Calculated properties

With DFT (LDA), we obtain for the (110) surface of Al2SbBi (I-42d) (17.7 Å film) an ionization potential of 4.77 eV.
With r²SCAN+SOC, we obtain for La₄Ag₃Sn(100) surface (I4/mmm) (5.4 Å film) (remark: doubtful: it includes the strain energy of another functional's geometry) a surface energy of 0.80 J/m2.
With DFT (PBEsol), we obtain for Ru₂IrCo₄ (Cm) a density of states within about 0.4 eV of the Fermi level of 1.325 states/eV per atom, a spin polarisation near the Fermi level of -22.07 % and a largest spin moment on one atom of 1.535 μB.
With DFT (r2SCAN), we obtain for a neutral vacant Sb site (site 2 of 3) in Ga₆PAs₂Sb₃ (Cm) (36-atom cell, from the pure elements) (remark: doubtful) a formation energy of 2.82 eV.
Calculations on a film with its surfaces parallel to the (001) planes of LaZn₂In (about 8 Å thick (on the ordered crystal's own axes)) with hybrid DFT (HSE06) yield a work function of 3.65 eV.
Calculations on InAlN₂(010) surface (Pna2₁) (6.6 Å film) with DFT (r2SCAN) yield an ionization potential of 5.66 eV.
Calculations on Cu substituting for Ru in Ru2Al3 (I4/mmm) (1 in 10) with PBEsol+DMFT yield a largest lasting moment of a d shell in the paramagnet of 0.049 μB and a largest instantaneous moment of a d shell of 1.368 μB.
Calculations on Cd₂ZnSSe₂(112̄0) surface (P3m1) (6.2 Å film) with PET-OMat-S (machine-learned potential) yield a surface energy of 0.31 J/m2.